Calculated properties

| Compound | Case | Functional | Remark | Result |
|---|---|---|---|---|
| methylated amorphous SiO2 (a model of SiOCH), with 2.8 Si-CH3 and 1.4 OH per nm² | reaction C5H9O2* + H* → tBuCOOH at a full inhibitor layer of pivalic acid (bound by tBuCOOH + OH* → C5H9O2* + H2O; 0.7 per nm²), 1.45 nm² cell | r2SCAN+rVV10 | one patch of a glass that a learned potential made; the saddle may be that of another motion; the slab may have a lower form | d_TS(H–O) of the bond formed in the reaction 2.67 Å; d_TS(O–Si) of the bond formed in the reaction 3.71 Å; O–H separation at the saddle point for the bond that breaks 0.96 Å; O–Si separation at the saddle point for the bond that breaks 1.99 Å; lower bound on ν_imag of the transition state 146 cm^-1; ZPE correction to the barrier -0.02 eV |
| hydroxylated α-Al2O3(0001), with 15.3 bridging OH per nm² | reaction O-H* + Hf(OMe)4 → O-Hf(OMe)3* + MeOH (first ligand exchange), 1.37 nm² cell | r2SCAN+rVV10 | - | transition-state interatomic distance of the H–O bond made in the reaction 1.37 Å; transition-state interatomic distance of the Hf–O bond made in the reaction 2.32 Å; transition-state interatomic distance of the O–H bond broken in the reaction 1.08 Å; transition-state interatomic distance of the Hf–O bond broken in the reaction 2.16 Å; lower bound on the magnitude of the imaginary frequency at the transition state 79 cm^-1 |
| NH₂/NH-terminated amorphous Si₃N₄ (4.3 NH₂/nm², 4.3 NH/nm²) | reaction N-H* + Hf(OiPr)4 → N-Hf(OiPr)3* + iPrOH (Hf(OiPr)4 = tetraisopropoxohafnium), 2.33 nm² supercell | r2SCAN+rVV10 | one patch of a glass that a learned potential made; the slab has a lower form | d_TS(H–O) of the bond formed in the reaction 1.16 Å; d_TS(Hf–N) of the bond formed in the reaction 2.28 Å; N–H separation at the saddle point for the bond that breaks 1.36 Å; Hf–O separation at the saddle point for the bond that breaks 2.28 Å; lower bound on ν_imag of the transition state 773 cm^-1; ΔZPE‡ relative to the separated reactants -0.02 eV |
| hydroxylated (1̄11) surface of monoclinic ZrO₂, with 4.5 bridging OH groups per nm² | reaction BuPO3H2 → O2P(OH)Bu* + H* (by O-H scission; BuPO3H2 = butylphosphonic acid), 1.33 nm² supercell | r2SCAN+rVV10 | - | d_TS(H–O) of the bond formed in the reaction 1.22 Å; d_TS(O–Zr) of the bond formed in the reaction 2.12 Å; O–H separation at the saddle point for the bond that breaks 1.19 Å; lower bound on ν_imag of the transition state 229 cm^-1 |
| amorphous Ta₂O₅ with 4.7 OH/nm² | reaction O-H* + Hf(NO3)4 → O-Hf(NO3)3* + HNO3, 1.27 nm² supercell | r2SCAN+rVV10 | one patch of a glass that a learned potential made; the saddle may be that of another motion; the slab has a lower form | d_TS(H–O) of the bond formed in the reaction 0.98 Å; d_TS(Hf–O) of the bond formed in the reaction 1.90 Å; O–H separation at the saddle point for the bond that breaks 2.62 Å; Hf-O interatomic distance at the TS geometry (shorter of two bonds broken in the reaction) 2.29 Å; longer of the two scissile Hf–O bond lengths in the TS geometry 3.29 Å; lower bound on ν_imag of the transition state 26 cm^-1 |
| amorphous HfO₂ with 6.7 OH/nm² | reaction O-H* + Si(nPr)(OMe)3 → O-Si(nPr)(OMe)2* + MeOH (Si(nPr)(OMe)3 = trimethoxy(propyl)silane), 1.19 nm² supercell | r2SCAN+rVV10 | one patch of a glass that a learned potential made | d_TS(H–O) of the bond formed in the reaction 1.19 Å; d_TS(Si–O) of the bond formed in the reaction 1.64 Å; O–H separation at the saddle point for the bond that breaks 1.24 Å; Si–O separation at the saddle point for the bond that breaks 1.88 Å; lower bound on ν_imag of the transition state 472 cm^-1; ΔZPE‡ relative to the separated reactants 0.02 eV |
| TiN(111) + 1 ML O (next-layer N sites) + 1/3 ML H (on O) | reaction O-H* + Hf(NO3)4 → O-Hf(NO3)3* + HNO3, 0.93 nm² supercell | r2SCAN+rVV10 | - | d_TS(H–O) of the bond formed in the reaction 0.98 Å; d_TS(Hf–O) of the bond formed in the reaction 2.10 Å; O–H separation at the saddle point for the bond that breaks 2.25 Å; Hf-O interatomic distance at the TS geometry (shorter of two bonds broken in the reaction) 2.38 Å; longer of the two scissile Hf–O bond lengths in the TS geometry 2.64 Å; lower bound on ν_imag of the transition state 126 cm^-1 |
| amorphous TiO2 with 4.1 OH per nm², carrying the product of O-H* + MoF6 → O-MoF5* + HF (with that O pulled off the surface in the product's settled form) | reaction MoOF5* + H2 → MoHF5(OH)*, 1.46 nm² cell | r2SCAN+rVV10 | one patch of a glass that a learned potential made; the precursor's own reaction is doubtful; the reference surface relaxed to a lower form | d_TS(H–O) of the bond formed in the reaction 1.23 Å; d_TS(Mo–H) of the bond formed in the reaction 1.83 Å; interatomic H–H distance at the TS for a bond that breaks 1.04 Å; lower bound on ν_imag of the transition state 1609 cm^-1 |